Calculations on Li2VBiO6 (space group R3) with DFT-PBEsol yield a volume of 11.0 Å³ per atom.

Calculations on Si7C (space group P-43m) with DFT-PBE yield a volume of 17.5 Å³ per atom.

Calculations on IrAgCd4Al2 (space group R3m) with PET-OMat-S (machine-learned potential) yield a volume of 20.5 Å³ per atom.

With DFT-PBE, we obtain for tetragonal Ruddlesden-Popper Sr3Hf2O7 (space group I4/mmm) a volume of 15.0 Å³ per atom.